First-principles data

Calculations on In substituting for Si in plane 4 (site 1, 4 Si neighbors) at the a-Pt₀.₅₀Si₀.₅₀/Si interface, sample 4 with r²SCAN (VASP, relaxed, spin orbit: False) yield a segregation energy with respect to a bulk site of -0.0275 eV, an electron SBH shift of 0.162 eV and an excess volume introduced by the dopant of 2.13 Å^3.

Calculations on a Σ5(210) grain boundary in Cu, second form, with C in hole 1, in a 2-fold cell with PET-MAD (a learned potential) yield a segregation energy per point defect of -0.797 eV, a grain boundary excess energy of 0.832 J/m^2 and an excess volume of 0.313 angstrom.

Calculations on Si hopping along Si²⁺-O-Si⁴⁺ at a Si(001)/SiO2 interface, model A (across 19: Si-O-Si 144°) with HSE06 (VASP, on a learned potential's structure) yield a formation energy with respect to the atom in crystalline silicon of 4.17 eV and a reaction energy of the hop of -0.0277 eV.

Calculations on the Rn diffusion step along O-Si⁴⁺-O in a-SiO₂ (model A, site 60, θ(Si-O-Si) = 133°, 140°) with PET-MAD (a learned potential) yield a formation energy with respect to the atom in crystalline silicon of -6.38 eV and a reaction energy of the hop of 0.904 eV.